Computed values

gaseous Co(EtCp)(OH), name: (ethylcyclopentadienyl)(hydroxo)cobalt; ωB97M-V//ωB97X-D3(BJ) (remark: the doublet is spin-contaminated, so the true gap may differ much); ΔE$_{el}$(quartet → doublet): 0.61 eV
gaseous MnCp(CO)(NCMe)⁻, quartet, rearranged, anion of: (acetonitrile)(carbonyl)(cyclopentadienyl)manganese; B2GP-PLYP-D3(BJ)//ωB97X-D3(BJ) (remark: a ground state's spin is unsure); ΔE$_{el}$(quartet → doublet): -0.07 eV
gaseous NiH(iPr-amd)⁺, quartet, cation of: (N,N'-diisopropylacetamidinato)hydridonickel; PBE0-D3(BJ)//ωB97X-D3(BJ) (remark: the doublet is spin-contaminated, so the true gap may differ much; a ground state's spin is unsure); ΔE$_{el}$(quartet → doublet): 0.17 eV
gaseous Cr(CO)4(CNMe)⁺, quartet, cation of: tetracarbonyl(methyl isocyanide)chromium; PBE0-D3(BJ)//ωB97X-D3(BJ) (remark: a ground state's spin is unsure); ΔE$_{el}$(quartet → doublet): 0.03 eV